Simulation summary

Calculations on a surface Hf atom (bonded to 4 O and 2 F, and to C of the adsorbate; 1.1 Å below the adsorbate-free surface's top heavy atom) beside intact adsorbed SiMe3(NHSiMe3) on fluorinated m-HfO2(001) with 7.6 bridging F/nm² (adsorbate coverage of 0.95 per nm²) with HSE06 ΔSCF on r²SCAN+rVV10 geometries (remark: its lab check passed, but had no case like this; one of several forms of this termination; the surface is metastable, as it has a lower form; less sure, as electrons probably drifted into a level that the hole pulls down; less sure for a transition metal in a compound) yield a core-level Hf 4f7/2 binding-energy shift (relative to the substrate's own line) of 0.16 eV.